Computed values

## Co₂PdNi (R3̄m)
PBEsol results
mean density of states in a window of roughly ±0.2 eV centred on E_F: 1.192 states/eV per atom
near-E_F spin polarization: -63.93 %
largest local spin magnetic moment μ_spin: 1.748 μB

## RuCo₂ (Amm2)
PBE results
mean density of states in a window of roughly ±0.2 eV centred on E_F: 1.172 states/eV per atom
near-E_F spin polarization: 1.55 %
largest local spin magnetic moment μ_spin: 1.358 μB

## CsHg₄As₃ (P4/mmm), keeping the CsCd₄As₃ lattice
LDA results
mean density of states in a window of roughly ±0.2 eV centred on E_F: 0.221 states/eV per atom

## WMo₂Al (Ama2), +2.4% uniaxial strain parallel to [001]
LDA+SOC results
mean density of states in a window of roughly ±0.2 eV centred on E_F: 0.460 states/eV per atom

## Fe₆Ga₂C (P4/mmm), biaxial ε_∥ = -3.6%, (100) plane
LDA (VWN) results
mean density of states in a window of roughly ±0.2 eV centred on E_F: 1.004 states/eV per atom
near-E_F spin polarization: -33.18 %
largest local spin magnetic moment μ_spin: 1.998 μB

## dhcp Pd (P6₃/mmc)
r2SCAN results
mean density of states in a window of roughly ±0.2 eV centred on E_F: 2.150 states/eV per atom
average band velocity magnitude at E_F: 2.305 10⁵ m/s

## lonsdaleite-type Sn
optB86b-vdW results
remark: doubtful
mean density of states in a window of roughly ±0.2 eV centred on E_F: 0.056 states/eV per atom

## Pd5TlAs (P4/mmm), +2% uniaxial strain along [100]
r2SCAN results
mean density of states in a window of roughly ±0.2 eV centred on E_F: 0.161 states/eV per atom
ΔE vs. the undeformed cell: 1.935 meV per atom
uniaxial stress (tension positive): 1.943 GPa